Simulation summary

At the r²SCAN on HSE06 geometries level, a calcium substitutional on aluminum adjacent to a fluorine substitutional on oxygen in α-Al2O3 (charge +2, spin 1, about C1 symmetry, nucleus: Al with 6 O at 1.80 to 2.04 Å, 6.44 Å from the atom with the most spin) shows a ²⁷Al quadrupolar coupling constant of 5.24 MHz and a ∫(ρ↑ − ρ↓) dV over the atom's Voronoi cell of -0.006 electrons.
At the PBEsol on HSE06 geometries level, an yttrium substitutional on aluminum adjacent to an aluminum vacancy in w-AlN (charge 0, spin 3/2, about Cs symmetry, nucleus: Al with 4 N at 1.87 to 1.89 Å, 1.89 Å from the atom with the most spin, mean of 2 alike) shows a ²⁷Al quadrupolar coupling constant of 3.44 MHz and a ∫(ρ↑ − ρ↓) dV over the atom's Voronoi cell of 0.005 electrons.